First-principles data

InNi8 in I4/mmm, no. 139, spins alternating (001) planes by r2SCAN => magnetic moment 0.00 μB per atom
Nb2Co3NiSi4 in P-4m2 by PBEsol => magnetic moment 0.05 μB per atom
CaSe4V2 in Pnma, no. 62 by optB88-vdW => magnetic moment 0.57 μB per atom
Co2Cu5Ni5 in C2/m, no. 12, -0.75% biaxial strain in the (001) plane by r2SCAN => magnetic moment 0.54 μB per atom
F6HoKNaRb in F-43m, no. 216 by HSE06 => magnetic moment 0.40 μB per atom
ClCr2ITe2 in Pmm2, no. 25, on the lattice of Cr2Se2ClI by rev-vdW-DF2 => magnetic moment 1.02 μB per atom
Co4FeMn in P6/mmm, no. 191 by HISS => magnetic moment 2.45 μB per atom
V3GaC in Pm-3m by r2SCAN+SOC => magnetic moment 0.62 μB per atom